DFT results

formula  system  method  remark  Arrhenius activation energy Ea,des for desorption of the intact molecule, T = 250 °C [eV]  log10 of the molecular desorption rate constant in s⁻¹ at 150 °C  log10 of the molecular desorption rate constant in s⁻¹ at 250 °C  log10 of the molecular desorption rate constant in s⁻¹ at 350 °C
a-SiO₂ slab with 4.1 surface OH per nm²  HfI4 adsorbed on a full inhibitor layer of butylphosphonic acid (bound by BuPO3H2 + OH* → PC4H10O3* + H2O; 3.4 per nm²), 1.45 nm² cell  transition-state theory on ωB97M-V//r2SCAN+rVV10  not checked against measurements; one patch of a glass that a learned potential made; the slab has a lower form; with estimated vibrations  2.13  -7.4  -2.6  0.7